At the ωB97M-V//ωB97X-D3(BJ) level, the gas-phase dissociative ionization e⁻ + TeH(iPr) → Te(iPr)⁺ + H + 2 e⁻ (remark: not checked against measurements) shows a thermodynamic threshold (T = 0 K) of 10.79 eV.
At the ωB97M-V//ωB97X-D3(BJ) level, the dissociative (e,2e) reaction of gas-phase H₂S₂ leading to neutral HSS and the H⁺ ion (parent molecule: disulfane) (remark: not checked against measurements) shows a thermodynamic threshold (T = 0 K) of 16.56 eV.
According to r²SCAN-D4//ωB97X-D3(BJ), the gas-phase dissociative electron attachment e⁻ + TaCl4(NEtMe) → TaCl4⁻ + NEtMe (remark: not checked against measurements; a ground state's spin is unsure) has a thermodynamic threshold (T = 0 K) of 1.45 eV.
According to PBE0-D3(BJ)//ωB97X-D3(BJ), the gas-phase dissociative ionization e⁻ + In(MeCp)Me → In(MeCp)⁺ + CH3 + 2 e⁻ (remark: not checked against measurements; a structure keeps a stray imaginary mode) has a thermodynamic threshold (T = 0 K) of 7.67 eV.
At the ωB97M-V//ωB97X-D3(BJ) level, the reaction AlFBr₂(g) + e⁻ → AlFBr⁺(g) + Br(g) + 2e⁻ (remark: not checked against measurements) shows a thermodynamic threshold (T = 0 K) of 12.17 eV.
At the PBE0-D3(BJ)//ωB97X-D3(BJ) level, TaCl⁻ formation through loss of neutral NH₂ in DEA to gaseous TaCl(NH₂) (remark: not checked against measurements; a ground state's spin is unsure) shows a thermodynamic threshold (T = 0 K) of 3.43 eV.
According to PBE0-D3(BJ)//ωB97X-D3(BJ), the gas-phase dissociative electron attachment e⁻ + Ga(OMe) → Ga + OCH3⁻ (remark: not checked against measurements) has a thermodynamic threshold (T = 0 K) of 2.52 eV.
At the r²SCAN-D4//ωB97X-D3(BJ) level, the gas-phase ion-pair formation e⁻ + RuH2(CO)2 → RuH2(CO)⁻ + CO⁺ + e⁻ (remark: not checked against measurements) shows a thermodynamic threshold (T = 0 K) of 14.71 eV.
At the CCSD(T)//ωB97X-D3(BJ) level, the reaction Nb(O)H₂(g) + e⁻ → Nb(O)H⁺(g) + H(g) + 2e⁻ (remark: not checked against measurements; some of this molecule's thresholds have a large triples correction) shows a thermodynamic threshold (T = 0 K) of 10.47 eV.
According to B2GP-PLYP-D3(BJ)//ωB97X-D3(BJ), the gas-phase ion-pair formation e⁻ + SnMe3(OAc) → SnMe3⁺ + OAc⁻ + e⁻ (remark: not checked against measurements) has a thermodynamic threshold (T = 0 K) of 7.28 eV.
According to B2GP-PLYP-D3(BJ)//ωB97X-D3(BJ), the gas-phase dissociative ionization e⁻ + AsH2(NH2) → AsH(NH2) + H⁺ + 2 e⁻ (remark: not checked against measurements) has a thermodynamic threshold (T = 0 K) of 16.37 eV.
At the r²SCAN-D4//ωB97X-D3(BJ) level, the gas-phase dissociative electron attachment e⁻ + FeF2(CO)4 → FeF2(CO)3⁻ + CO (remark: not checked against measurements; a ground state's spin is unsure) shows a thermodynamic threshold (T = 0 K) of -2.02 eV.
At the PBE0-D3(BJ)//ωB97X-D3(BJ) level, the Cl-loss channel forming GeH₃⁻ in DEA to gaseous GeH₃Cl (remark: not checked against measurements) shows a thermodynamic threshold (T = 0 K) of 2.49 eV.
According to ωB97M-V//ωB97X-D3(BJ), the gas-phase ion-pair formation e⁻ + AsFCl2 → AsCl2⁺ + F⁻ + e⁻ (remark: not checked against measurements) has a thermodynamic threshold (T = 0 K) of 9.78 eV.
At the CCSD(T)//ωB97X-D3(BJ) level, the polar dissociation of an isolated SnH₂(AsH₃) molecule to SnH(AsH₃)⁺ and H⁻ by electron impact (remark: not checked against measurements) shows a thermodynamic threshold (T = 0 K) of 8.39 eV.
According to r²SCAN-D4//ωB97X-D3(BJ), the gas-phase dissociative ionization e⁻ + Si(OMe)3(OAc) → Si(OMe)2(OAc) + OCH3⁺ (rearranged) + 2 e⁻ (remark: not checked against measurements) has a thermodynamic threshold (T = 0 K) of 12.10 eV.